Calculated properties

Task: estimate the RPA@r²SCAN result for Ta₂MoN₃ [R32, No. 155].
Answer: E_form -0.94 eV atom⁻¹

Q: What does DFT-PBEsol give for SnGe₂SiSe₈ [P-4, No. 81]?
A: The harmonic average of the effective mass of holes over crystal directions is 0.425 m0, the Voigt–Reuss–Hill shear modulus is 10.85 GPa, the Young's modulus (Voigt–Reuss–Hill average) is 27.05 GPa, the elastic stiffness constant C11 is 33.01 GPa and the elastic stiffness constant C12 is -0.07 GPa.

Q: What does HSEsol give for VWCr2 [Fm-3m]?
A: The DOS near EF (about ±0.2 eV) is 0.476 states/eV per atom and the average electron speed at the Fermi level is 6.266 10⁵ m/s.

Task: estimate the SOGGA result for BaPtAl₆ [P4/mmm, No. 123].
Answer: DOS near EF (about ±0.2 eV) 0.302 states/eV per atom

Task: estimate the optB86b-vdW result for Ba4AsBr2Cl3 [Imm2] (remark: doubtful: it includes the strain energy of another functional's geometry).
Answer: Ba₄AsBr₅–Ba₄AsCl₅ mixing energy (Immm endmembers as reference) 8.632 meV per atom

Task: estimate the TM result for La₆MnZnN₂ [I4/mmm, No. 139] (+2.4% (110) biaxial strain).
Answer: calculated VBM–CBM gap 0.00 eV

Q: What does PET-OMAD-S (machine-learned potential) give for Zr₄PdAg [I422, No. 97]?
A: The E_form is -0.22 eV atom⁻¹.

Task: estimate the DFT-r2SCAN result for orthorhombic KCN [Pmmn, No. 59].
Answer: static εr 4.4
In experiments on KCN (Fm-3m), the static permittivity is 6.15 (298 K, at 2 MHz).

Task: estimate the DFT-HSE06 result for Ru2NiAl3 [P-3m1] (at 5 GPa).
Answer: calculated VBM–CBM gap 0.00 eV

Task: estimate the DFT-HSE06 result for SrCa₃S₄ [P4/mmm, No. 123] (-0.75% uniaxial deformation along [110]).
Answer: lowest optical phonon frequency at Γ (imaginary shown as negative) 74.89 cm^-1

Task: estimate the PBEsol+U result for LaLuCu₂O₂Se₂ [P4mm, No. 99] (remark: doubtful).
Answer: mean electronic dielectric constant ε∞ 8.228 and long-wavelength refractive index n∞ averaged over polarisation directions 2.869

Q: What does DFT-r2SCAN give for RuW₃O₈ [Immm, No. 71]?
A: The E_form is -1.89 eV atom⁻¹.